First-principles data

formula	system	theory	isotropic ¹³C hyperfine coupling a [MHz]	axial ¹³C hyperfine coupling b (A∥ = a + 2b) [MHz]	net spin on the atom (in its Voronoi cell) [electrons]
4H-carborundum	Os atom occupying a Si lattice site (Os_Si), 4H polytype, charge +2, spin 1, on the quasi-cubic site of Si, about C3v symmetry, nucleus: C with 4 Si at 1.88 to 1.89 Å, 4.8 Å from the atom with the most spin, mean of 3 alike	DD-PBE0 on HSE06 geometries	1.40	0.63	0.009